DFT results

Li4MoCrO8 in Amm2, Li-site Zn (site 1 of 3), 1 out of 8 by vdW-DF -> net spin magnetic moment per cell 1 Bohr magnetons, maximum atom-resolved spin moment 0.850 Bohr magnetons
LiAlSn2O6 in R3, neutral Sn vacancy (site 1 of 2), 40-atom cell by PBE+D3 -> net spin magnetic moment per cell 4 Bohr magnetons, maximum atom-resolved spin moment 0.667 Bohr magnetons
SnSiO4 in Cmmm, Bi substituting for Sn, 1 in 4 by DFT-r2SCAN (remark: doubtful) -> net spin magnetic moment per cell 0.496 Bohr magnetons, maximum atom-resolved spin moment 0.091 Bohr magnetons
WMoTe4 in P-3m1, Mo-site Bi, with 25% bismuth by DFT (LDA) (remark: doubtful) -> net spin magnetic moment per cell 0.000 Bohr magnetons, maximum atom-resolved spin moment 0.000 Bohr magnetons
ScAl2N3 in Immm, neutral Al-site vacancy, 30-atom host supercell by DFT (LDA) (remark: doubtful) -> net spin magnetic moment per cell 0.416 Bohr magnetons, maximum atom-resolved spin moment 0.081 Bohr magnetons
Li2NbBiO6 in R3, Sn substituting for Bi, 1 in 4 by DFT-PBE (remark: doubtful) -> net spin magnetic moment per cell 0.966 Bohr magnetons
ZnSiN2 in R3m, neutral Zn-site vacancy, 28-atom host supercell by DFT-PBEsol (remark: doubtful: the moment doesn't fit the electron count, so bands are partly filled on this k-mesh) -> net spin magnetic moment per cell 0.949 Bohr magnetons, maximum atom-resolved spin moment 0.144 Bohr magnetons
Ge4SnSiN8 in R3m, neutral Ge vacancy (4-fold site), 28-atom cell by DFT-PBE -> net spin magnetic moment per cell 4 Bohr magnetons, maximum atom-resolved spin moment 0.302 Bohr magnetons
Sc2InGaN4 in P21/m, Cd substituting for Ga, 1 in 4 by DFT-r2SCAN -> net spin magnetic moment per cell 1 Bohr magnetons, maximum atom-resolved spin moment 0.169 Bohr magnetons
W2Mo2S7Se in P3m1, neutral Mo-site vacancy (site 1 of 2), 36-atom host supercell by rev-vdW-DF2 (remark: doubtful: the moment doesn't fit the electron count, so bands are partly filled on this k-mesh) -> net spin magnetic moment per cell 0.780 Bohr magnetons, maximum atom-resolved spin moment 0.090 Bohr magnetons
SiO2 in C2, Si-site Al (site 3 of 4), with 25% aluminum by DFT (LDA) -> net spin magnetic moment per cell 1 Bohr magnetons, maximum atom-resolved spin moment 0.318 Bohr magnetons
W2S3Se in P3m1, W-site Bi (next to 6 S), 1 out of 8 by DFT (LDA) (remark: doubtful) -> net spin magnetic moment per cell 0.006 Bohr magnetons, maximum atom-resolved spin moment 0.001 Bohr magnetons